Q: What does r2SCAN give for a defect pair of a Ti substitutional on Si and a H interstitial defect in 4H-carborundum (4H polytype, charge -1, on the Si site with 4 C at 1.88 to 1.89 Å) (remark: such values missed their lab check)?
A: The initial-state C 1s binding-energy shift from the perfect crystal (mean over 3 atoms 2.0 Å from the defect's centre) is -0.88 eV, the initial-state C 1s binding-energy shift from the perfect crystal (one atom 2.8 Å from the defect's centre) is -0.48 eV, the initial-state C 1s binding-energy shift from the perfect crystal (mean over 2 atoms 2.9 Å from the defect's centre) is -0.48 eV, the initial-state C 1s binding-energy shift from the perfect crystal (one atom 3.0 Å from the defect's centre) is -0.93 eV, the initial-state C 1s binding-energy shift from the perfect crystal (one atom 3.5 Å from the defect's centre) is -0.17 eV and the initial-state C 1s binding-energy shift from the perfect crystal (mean over 2 atoms 4.2 Å from the defect's centre) is -0.48 eV.